DFT results

| formula | symmetry | functional | result |
|---|---|---|---|
| GaInPAs | P3m1 | PET-OMAD-S (machine-learned potential) | c44 26.90 GPa; polycrystalline Poisson's ratio ν (Hill average) 0.281; calculated Vickers hardness (empirical relation) 4.833 GPa; polycrystalline P-wave velocity 4.582 km s⁻¹; isotropic aggregate VS 2.528 km s⁻¹; Debye temperature from elastic wave velocities 290.5 K |
| Hf4AuN2S | P-6m2 | BEEF-vdW | calculated energy band gap 0.00 eV |
| PbHg2MgTe3S | P1 | r²SCAN | harmonic average of the effective mass of holes over crystal directions 0.917 m_0 |
| RhSr2 | Fm-3m | PET-OMat-S (machine-learned potential) | softest optical mode frequency at q = 0 (negative if unstable) 96.00 cm^-1 |